First-principles data

Sc3Pd2Ru (P4/mmm) by HSE06 => bulk modulus 128 GPa
SrPtSeO6 (P312) by MACE-MPA-0 (machine-learned potential) => bulk modulus 96 GPa
MgZnZr2Bi2 (Imma) by PBEsol => bulk modulus 67 GPa
SnSiGe2 (P-4m2) by PBEsol => bulk modulus 64 GPa
MgHf3N (Pm-3m) by PET-OMAD-S (machine-learned potential) => bulk modulus 133 GPa
Zr4Nb3VW4 (P2/m) by PBEsol => bulk modulus 187 GPa
AuInSn (R-3m) by r2SCAN => bulk modulus 73 GPa
Ag4TiSe4 (I-42m) by PBEsol => bulk modulus 53 GPa